When monoclinic Ba2O11P2TeZn2 (P21/c) is calculated with r2SCAN+U ΔSCF, scaled to measurement, the estimated energy of the first Ce³⁺ 4f–5d absorption band is 4.29 eV.
We ran HSEsol on Cs16Ag7Nd8NiBr48 (I4/mmm) (remark: 4f moments left out; the magnetic order is undecided) and found that its maximum local magnetic moment is 0.94 μ_B and its saturation magnetisation μ_0M_s is 0.00 T.
We ran r2SCAN on cubic CsN2Nb (Fd-3m) (remark: no self-trapped carrier was found) and found that its self-trapping energy E_ST of a hole is 0.00 eV.
We ran r2SCAN on the (110) surface plane of cubic Ag3P6Si3Sn2 (I-43m) (remark: may be polar) and found that its surface energy per unit area is 0.84 J/m2.
We ran r2SCAN on AgSbS (Pnma) and found that its B_0 is 46 GPa.
We ran r2SCAN on the (110) surface plane of cubic Al7GaLa8O24 (Pm-3m) (remark: may be polar) and found that its surface energy per unit area is 4.13 J/m2.
When trigonal CeCl6Li2 (P-31m) is calculated with HSE06, the theoretical lowest direct bandgap is 3.22 eV.
We ran r2SCAN+rVV10 on HfCd7Sn8Sb8As8 (P1) and found that its ρ is 5.80 g/cc, its formation energy with respect to competing phases is 100 meV per atom, its E_coh is 2.91 eV per atom and its total DOS at the Fermi energy is 0.17 per eV per atom.
When orthorhombic barium monosilicide (Cmcm) is calculated with r2SCAN, the magnetic moment is 0.00 μB per atom.
We ran r2SCAN on the (310) surface of NiBe (Pm-3m) (no spin) and found that its work function is 4.38 eV.
We ran r2SCAN on orthorhombic CoCrSi (Pnma) and found that its ρ is 6.43 g/cc, its formation energy with respect to competing phases is -62 meV per atom and its E_coh is 4.68 eV per atom.
We ran r2SCAN on trigonal La4O13Si3Sr (P-3) and found that its volume per atom is 14.1 A^3/atom.
When tetragonal In2P4SnZn (I-42m) is calculated with HSE06, the theoretical lowest direct bandgap is 1.52 eV and the theoretical energy gap including spin-orbit interaction is 1.48 eV.
We ran r2SCAN+rVV10 on orthorhombic IrLaMg3 (Pnma) and found that its weighted surface energy of the Wulff shape is 0.959 J/m2, its Wulff area fraction of the main facet family is 32 %, its equilibrium morphology flatness is 1.01, its elongation of the equilibrium crystal shape is 1.29, its ECS sphericity is 0.93 and its 5 nm particle formation energy is -0.181 eV per atom.
We ran HSE06 on tetragonal Ba3Nb2O7 (I4/mmm) and found that its E_form is -2.85 eV per atom.
We ran r2SCAN+U on triclinic trivanadium pentoxide (P-1) and found that its shear modulus is 92 GPa and its Young's modulus (Y) is 241 GPa.